First-principles data

Task: estimate the PBEsol result for the band of the antisymmetric N-C stretch of CH3 bonded to N (3 modes per cell) at the reacting site after the step Zn-O-H* + Hf(NMe2)4 → Zn-O-Hf(NMe2)3* + HNMe2 (earlier: ZnMe2 binds at O-H and loses Me as CH4, then H2O replaces the grafted group's Me with OH, releasing CH4) on α-cristobalite SiO2(101) with 4.9 single silanols per nm² (1.6 nm² cell) (remark: not checked against measurements; the product may have lower forms).
Answer: infrared intensity (per cell, field normal to the surface) 33 km/mol

Task: estimate the r2SCAN+rVV10 result for the band of the antisymmetric Si-Cl stretch of Cl bonded to Si (mixed with the symmetric Si-N stretch of NH bonded to two Si; 2 modes per cell) at the reacting site after the step N-H* + SiCl4 → N-SiCl3* + HCl on β-Si3N4(0001) with 6.0 NH2 and 6.0 NH per nm² (1.5 nm² cell) (remark: not checked against measurements; the product may have lower forms; less sure, as it couples to atoms that were held).
Answer: infrared intensity (per cell, field normal to the surface) 2.5 km/mol

Q: What does r2SCAN+rVV10 give for the band of the antisymmetric deformation of GeH3 bonded to Si (2 modes per cell) at the reacting site after the step GeH4(g) → GeH3* + H* (at the two atoms of one dimer (bare Si and bare Si)) on bare Si(001)-2×1 (2.4 nm² cell) (remark: not checked against measurements; the product may have lower forms)?
A: The infrared intensity (per cell, field normal to the surface) is 2.4 km/mol.

Task: estimate the rev-vdW-DF2 result for the band of the antisymmetric Ga-C stretch of CH3 bonded to Ga (one mode per cell) at the reacting site after the step GaMe3 → GaMe2* + Me* on bare Ru(0001) (1.0 nm² cell) (remark: not checked against measurements; the product may have lower forms).
Answer: infrared intensity (per cell, field normal to the surface) 0.3 km/mol

Task: estimate the r2SCAN+rVV10 result for the band of the O-H stretch of OH bonded to Ga (one mode per cell) at the reacting site before the step O-SnMe3* + H2O → O-SnMe2(OH)* + CH4 (earlier: SnMe4 binds at O-H and loses Me as CH4) on amorphous InGaZnO4 surface with 6.9 OH groups per nm² (1.2 nm² cell) (remark: not checked against measurements; one small patch, and a learned potential made the glass).
Answer: infrared intensity (per cell, field normal to the surface) 5.6 km/mol

Task: estimate the PBEsol result for the band of the Al-O stretch of OH bonded to two Al and Zn (one mode per cell) at the reacting site after the step O-SiMe3* + ZnEt2 → O-ZnEt* + SiMe3Et (earlier: SiMe3(NMe2) binds at O-H and loses NMe2 as HNMe2) on hydroxylated α-Al2O3(0001) with a bridging OH density of 15.3 nm⁻² (1.4 nm² cell) (remark: not checked against measurements; another conformer than in r2SCAN+rVV10; the product may have lower forms; less sure, as it couples to atoms that were held; rough, from few k-points).
Answer: infrared intensity (per cell, summed over both in-plane directions) 91 km/mol